First-principles data

- benzene adsorbed on bare cubic TaN(100), distorted, non-dissociative adsorption, θ = 0.65 nm⁻²: rev-vdW-DF2 (remark: the thin slab distorts; the surface is metastable, as it has a lower form) closest bonding distance of adsorbate C to surface Ta 2.29 angstrom
- adsorbed CH2CN on Si-terminated TaSi2(10-12): rev-vdW-DF2 shortest interfacial C–Ta bond, adsorbate C to surface Ta 2.52 angstrom, shortest interfacial C–Si bond, adsorbate C to surface Si 1.94 angstrom, shortest interfacial N–Si bond, adsorbate N to surface Si 1.79 angstrom, shortest interfacial N–Ta bond, adsorbate N to surface Ta 2.15 angstrom, length of the C–H bond in the adsorbed state 1.09 angstrom, adsorbate C–C bond length 1.40 angstrom
- CO adsorbed on bare Ta(110), coverage 0.81 per nm², intact: rev-vdW-DF2 closest bonding distance of adsorbate C to surface Ta 2.03 angstrom